Calculated properties

Compound  System  Method  Remark  Result
reaction SnCl3(OCH2CF3)⁺(g) → SnCl3⁺(g) + OCH2CF3(g)  -  ωB97M-V//ωB97X-D3(BJ)  not checked against measurements  reaction energy for dissociation at 0 K 1.35 eV
anatase TiO2 with 2 B for Ti and 1 O vacancy in 8 formula units  lowest arrangement found, stress-free, space group P1, the ideal anatase cell's axes a ≤ b  r2SCAN+rVV10  not checked against measurements; the anatase cell is probably only metastable; includes local shifts around the defects  mean polar displacement Δ_Ti along a 0.070 Å; average polar shift of Ti in the b direction 0.020 Å; average polar shift of Ti in the c direction 0.106 Å; P_ion (formal charges) 30.8 μC/cm2
clean Si(001)-(2×1) surface with a nearby Ge atom in the nearest equivalent top site without a bond to the reaction site  reaction GeH4(g) → GeH3* + H* (dissociative adsorption) at the two atoms of one dimer (bare Si and bare Si), 2.36 nm² supercell  transition-state theory on r2SCAN+rVV10  this method missed its lab check on barriers  log10(rate/s⁻¹) per free site from the gas at 1 Torr, 400 °C 3.2; log10(rate/s⁻¹) per free site from the gas at 1 Torr, 600 °C 3.2; log10(rate/s⁻¹) per free site from the gas at 1 Torr, 800 °C 3.2; log10(rate/s⁻¹) per free site from the gas at 1 Torr, 1000 °C 3.3; log10[k(400 °C)/s⁻¹], starting from the adsorbed state 9.3; log10[k(600 °C)/s⁻¹], starting from the adsorbed state 10.0
wurtzite AlN with Mg on 16.7% of the cation sites and Si on 16.7% of the cation sites  (0001) film at +3% biaxial strain, one quasi-random Al32Mg8Si8N48 cell, single domain  DFT (LDA)  not checked against measurements  C11 314 GPa; C12 97 GPa; C13 108 GPa; C33 248 GPa; C44 118 GPa
F⁻ production by DEA to gas-phase WF6 with WF5 as the neutral fragment  -  CCSD(T)//ωB97X-D3(BJ)  not checked against measurements; some of this molecule's thresholds have a large triples correction  thermodynamic threshold (T = 0 K) 1.67 eV
the aqueous equilibrium [Ti(OH)4(H2O)2] + C4H6O6 ⇌ [Ti(C4H4O6)(OH)2(H2O)2] + 2 H2O  ligand, in any protonation state: L-tartrate  PBE0-D3(BJ)/SMD//B3LYP-D4 with no outer waters  not checked against measurements, and ωB97M-V/SMD's mean absolute error on binding constants is 8.1 log units  log_10 K (25 °C) 11.3
reaction WH(Cp)* → W(Cp)* + H* on W(110)  -  optB88-vdW//rev-vdW-DF2  this method puts whole depositions too far uphill  energy change of the surface reaction, each species adsorbed on its own 0.21 eV
amorphous indium-gallium oxide (1:5 In:Ga)  O atom (bonded to 1 In and 2 Ga; to 1 In and 3 Ga without the defect; 3.63 Å from the defect) at interstitial H (charge -1; as a hydroxyl; nearest metals Ga at 2.5 Å, In at 2.5 Å, Ga at 2.5 Å, Ga at 2.8 Å and In at 2.9 Å)  HSE06 on r2SCAN geometries  such values missed their lab check; a learned potential made the glass; metals trap two of the electrons, and in HSE06 such forms are almost never as stable as charge +1  ¹⁷O quadrupolar coupling constant C_Q -4.20 MHz
gas-phase SnF4⁺ production via e⁻ + SnF4(NH3) → SnF4⁺ + NH3 + 2e⁻  -  PBE0-D3(BJ)//ωB97X-D3(BJ)  not checked against measurements  thermodynamic threshold (T = 0 K) 15.02 eV
an isolated pair of neutral Ca and Ti atoms  lowest electronic state found, the interaction energy over the bare nuclei's repulsion  scalar-relativistic r2SCAN  not checked against measurements; r2SCAN's free Ti atom has a configuration that isn't the lowest in CCSD(T)  screening function Φ(R = 2.4 Å) -0.000147
Ga–P bond cleavage in GaCl2(H2O)-PH2 (a cluster model of GaP) by HF in aqueous solution  3 additional explicit H₂O, etchant at 1 mol L⁻¹, path starting with binding of the new group at the metal center  ωB97M-V/SMD//B3LYP-D4  this method missed its lab check; in ωB97M-V/SMD it lies below a neighboring minimum, so is no barrier from that side; includes the metal's uptake of water; the metal may hold too few waters  Gibbs free energy of TS3 (Ga-P bond cleavage) relative to the separated reactants at 25 °C -10.1 kJ mol⁻¹
clean In2O3(111), bixbyite (D5_3) structure  reaction InCl3* + PEt3(g) → InCl3(PEt3)* at a top In atom (originally bonded to 5 O), 1.78 nm² supercell  RPBE//r2SCAN+rVV10  not checked against measurements; a state may be metastable; the last uptake includes an O atom's return to its site  ligand-uptake reaction energy -0.88 eV
the gas-phase dissociative ionization e⁻ + Ga(OH)3 → Ga(OH)2⁺ + OH + 2 e⁻  -  r2SCAN-D4//ωB97X-D3(BJ)  not checked against measurements  thermodynamic threshold (T = 0 K) 12.05 eV
clean Mo(110) vs. SiOCH modelled as methylated a-SiO2 with 2.8 Si-CH3/nm² and 1.4 OH/nm²  initial uptake of bis(ethylcyclopentadienyl)ruthenium after the inhibitor pyridine (100 Pa; a layer with a one-molecule gap in each cell wherever it stays), precursor partial pressure 10 Pa  transition-state theory on optB88-vdW//r2SCAN+rVV10 (no better than guessing on published processes)  r2SCAN+rVV10 missed its lab check on sticking probabilities; first steps on ideal surfaces, not a film's selectivity; one patch of a glass that a learned potential made; the slab may have a lower form; this approach missed its lab check on selectivity; uptake on Mo(110) may be too high; uptake on SiOCH may be too high  log10 of the Mo(110)/SiOCH uptake rate ratio at 250 °C 10.9; log10 of the Mo(110)/SiOCH uptake rate ratio at 350 °C 8.3
atomic O adsorbed on 4H-SiC(0001), with one OH on each top Si atom  coverage of 1.02 nm⁻²  HSE06-D3//r2SCAN+rVV10  not checked against measurements; an idealized termination; at best metastable, as a reacted form is lower in r2SCAN+rVV10  electronic adsorption energy ΔE_ads, exothermic negative -0.31 eV; adsorption energy relative to ½ O2 2.40 eV
monoclinic (P21/c) ZrO2 with Gd on 6.25% of the cation sites and compensating vacancies on 1.56% of the O sites  clamped to the polar phase's (111) plane at +1% biaxial strain, in its own lowest orientation, one quasi-random Zr30Gd2O63 cell  DFT-r2SCAN  not checked against measurements  energy difference from the polar Pca2_1 film, E − E_film(Pca2_1) 33.9 meV per formula unit
Pca2_1 Hf0.5Zr0.5O2 (001) slab in vacuum (8 cation layers)  c as the polar axis, Hf and Zr alternating plane by plane, 26 Å² slab cell with 1 × (F replacing O on its negative face plus F⁻ added on its positive face)  r2SCAN+rVV10  not checked against measurements  avg. F bond length (F CN = 2, positive polar face) 2.28 Å; average Bader charge of 2-fold coordinated F on the positive polar surface -0.78 e; avg. O bond length (O CN = 2, positive polar face) 1.98 Å; average Bader charge of 2-fold coordinated O on the positive polar surface -1.27 e; avg. O bond length (O CN = 4, positive polar face) 2.19 Å; average Bader charge of 4-fold coordinated O on the positive polar surface -1.35 e
monoclinic HfO2(001) slab confined between the (001) faces of two Ti3AlC electrodes  Al atom (bonded to 1 O at 1.88 Å, 1 N at 2.00 Å and 3 Ti at 2.81 to 2.98 Å; bonded to the added N; in the electrode's outer plane) at interstitial N (0.4 Å outside the electrode's outer plane) in a stack  DFT-r2SCAN  one small model of the interface; the stack's own moments are left out  ground-state QTAIM charge of Al 0.57 e
polar tetragonal (P4mm) PbTiO3(001) slab between the (001) faces of two short-circuited platinum electrodes  17 cation planes thick, ending in PbO, fcc Pt strained to fit the film, abrupt single-domain model, with La in place of all the outermost cations at its top interface, polarized toward the top interface  RPBE on r2SCAN+rVV10 geometries  the same calculation in HSE06 missed its lab check; carriers spilled into the film in r2SCAN+rVV10, so barriers and fields reflect a pinned band edge, not the interface  n-type SBH (polarization away from the interface) 0.96 eV; Φn (P pointing toward the interface) -0.40 eV; hole SBH at the interface on the tail side of the polarization vector 0.74 eV; p-type Schottky barrier with polarisation pointing towards the interface 2.09 eV
methylated amorphous SiO2 as a model for SiOCH, with 2.8 Si–CH3 nm⁻² and 1.4 OH nm⁻²  bis(diethylamino)silane adsorbed, surface cell area 1.45 nm²  optB88-vdW//r2SCAN+rVV10  not checked against measurements; one patch of a glass that a learned potential made; the slab may have a lower form  molecular adsorption energy (negative if bound) -1.29 eV
clean (111) facet of Cu  reaction Ru(dmbd)(CO)3 → Ru(dmbd)(CO)2* + CO* (Ru(dmbd)(CO)3 = tricarbonyl(2,3-dimethylbutadiene)ruthenium) at a full inhibitor layer of pyridine (bound by pyridine → C5H4N* + ½ H2; 4.7 per nm²), surface cell area 1.48 nm²  optB88-vdW//r2SCAN+rVV10  not checked against measurements; from a constrained structure, not a true saddle  ETS − E(separated reactants) 2.63 eV; ETS − EIS, with the adsorbed state as initial state (IS) 3.28 eV
an O vacancy with added F near the interface of amorphous SiO2 on amorphous InGaZnO4  2.2 Å into the amorphous InGaZnO4 from interface 1  HISS  one site in one model; shallow levels aren't counted  most stable charge state over the full EF range of the a-InGaZnO4 bandgap 1 e
AlMe2Cl adsorbed on Co(0001), with a full layer of H in fcc hollows  coverage 1.19 × 10¹⁴ cm⁻², molecular state  vdW-DF2  not checked against measurements; counts from the monomer, though the vapour can be largely dimers  electronic adsorption energy ΔE_ads, exothermic negative -0.46 eV
monoclinic ZrO2  Mo-on-Zr substitution, M_tot = 2 μ_B at q = 0, M_tot = 3 μ_B at q = -1  HISS  the host also self-traps holes; such barriers missed their lab check, and real ones can be far lower  Marcus barrier for valence-band hole capture by the -1 charge state 1.44 eV